| Formula | Space group | Case | Theory | Remark | Result |
|---|---|---|---|---|---|
| Bi8Te9 | R-3m | +0.75% uniaxial strain parallel to [11-20] | r²SCAN+rVV10 | - | theoretical E_gap 0.0 eV |
| Hf2Pb2P3Cl3 | P-6m2 | - | PET-MAD-S 1.6 (machine-learned potential) | without LO-TO splitting | highest-frequency Γ mode without LO–TO splitting 321 cm-1 |
| AgCoPdSn | Pm | - | PBEsol | - | net magnetic moment μ 0.3 μB per atom |
| V2TaMoSi4 | Pmm2 | - | PBEsol | - | average volume per atom 14 A^3/atom |